Computed values

clean (0001) facet of Ru, (cyclopentadienyl)tris(dimethylamido)hafnium adsorbed on a full inhibitor layer of benzaldehyde (bound by benzaldehyde → C7H5O* + ½ H2; 2.5 per nm²), less one molecule per cell,, 1.57 nm² cell, gas at 10 Pa / transition-state theory on rev-vdW-DF2//r²SCAN+rVV10 (remark: not checked against measurements; with estimated vibrations) / log₁₀ of the equilibrium fractional surface coverage of the undissociated molecule at 250 °C, reactions excluded -6.7
a-Si3N4 with 4.3 NH2/nm² and 4.3 NH/nm², tetrakis(dimethylamido)titanium adsorbed on a full inhibitor layer of acetylacetone (enol) (bound by Hacac + NH2* → C5H7O2* + NH3; 3.4 per nm²), less one molecule per cell,, 1.16 nm² cell, gas at 10 Pa / transition-state theory on rev-vdW-DF2//r²SCAN+rVV10 (remark: not checked against measurements; one patch of a glass that a learned potential made; the slab has a lower form; with estimated vibrations) / log₁₀ of the equilibrium fractional surface coverage of the undissociated molecule at 250 °C, reactions excluded -12.3
clean (110) facet of W, bis(tert-butylimido)bis(dimethylamido)molybdenum adsorbed on a full inhibitor layer of butylphosphonic acid (bound by BuPO3H2 → PC4H10O3* + ½ H2; 5.4 per nm²), less one molecule per cell,, 1.48 nm² cell, gas at 10 Pa / transition-state theory on rev-vdW-DF2//r²SCAN+rVV10 (remark: not checked against measurements; the reference layer relaxed to a lower form; with estimated vibrations) / log₁₀ of the equilibrium fractional surface coverage of the undissociated molecule at 250 °C, reactions excluded -10.9
methylated amorphous SiO2 (a model of SiOCH), with 2.8 Si-CH3 and 1.4 OH per nm², carrying the product of O-H* + Ru(EtCp)2 → O-Ru(EtCp)* + EtCpH, H2 adsorbed, 1.45 nm² cell, gas at 10 Pa / transition-state theory on rev-vdW-DF2//r²SCAN+rVV10 (remark: not checked against measurements; one patch of a glass that a learned potential made; the precursor's own reaction is doubtful; the slab may have a lower form) / log₁₀ of the equilibrium fractional surface coverage of the undissociated molecule at 250 °C, reactions excluded -6.9
bare TiN(100), MoCl5 adsorbed on a full inhibitor layer of pyridine (bound by pyridine → C5H4N* + ½ H2; 4.5 per nm²), 1.78 nm² cell, gas at 10 Pa / transition-state theory on rev-vdW-DF2//r²SCAN+rVV10 (remark: not checked against measurements; each molecule is taken to wait as the bound ion; its electronic state is in doubt; the adsorbed precursor is ionized, so this holds only at about one per cell; with estimated vibrations) / log₁₀ of the equilibrium fractional surface coverage of the undissociated molecule at 400 °C, reactions excluded -0.1
OH-terminated amorphous Al2O3 (7.2 OH nm⁻²), MoO2Cl2 adsorbed on a full inhibitor layer of butylphosphonic acid (bound by BuPO3H2 + OH* → PC4H10O3* + H2O; 5.4 per nm²), 1.11 nm² cell, gas at 10 Pa / transition-state theory on optB88-vdW//r²SCAN+rVV10 (remark: not checked against measurements; one patch of a glass that a learned potential made; the reference layer relaxed to a lower form; the slab has a lower form; with estimated vibrations) / log₁₀ of the equilibrium fractional surface coverage of the undissociated molecule at 400 °C, reactions excluded -9.2
amorphous TiO2 with 4.1 OH per nm², tetrakis(dimethylamido)hafnium adsorbed on a full inhibitor layer of trimethoxy(propyl)silane (bound by Si(nPr)(OMe)3 + H* → SiC5H13O2* + CH4O; 2.0 per nm²), less one molecule per cell,, 1.46 nm² cell, gas at 10 Pa / transition-state theory on HSE06-D3(BJ)//r²SCAN+rVV10 (remark: not checked against measurements; one patch of a glass that a learned potential made; with estimated vibrations) / log₁₀ of the equilibrium fractional surface coverage of the undissociated molecule at 250 °C, reactions excluded -5.6
OH-terminated amorphous HfO2 (6.7 OH nm⁻²), tetrakis(dimethylamido)hafnium adsorbed on a full inhibitor layer of pivalic acid (bound by tBuCOOH + OH* → C5H9O2* + H2O; 3.3 per nm²), less one molecule per cell,, 1.19 nm² cell, gas at 10 Pa / transition-state theory on r²SCAN+rVV10 (remark: not checked against measurements; one patch of a glass that a learned potential made; with estimated vibrations) / log₁₀ of the equilibrium fractional surface coverage of the undissociated molecule at 250 °C, reactions excluded -6.0